First-principles data

With HSE06, we obtain for RaBaWO5 [Pnma] a computed minimum direct energy gap of 4.30 eV.

Calculations on KAsTeO6 [P-31c] with r²SCAN yield a ΔHf of -1.4 eV/atom.

With HSE06, we obtain for CsTa3O6 [R-3] a computed minimum direct energy gap of 1.21 eV.

Calculations on Mg3Sc2N4 [P-3m1] with r²SCAN yield a density ρ of 3.38 g/cm^3, an energy relative to the most stable decomposition products of 274 meV per atom and an E_coh of 4.80 eV/atom.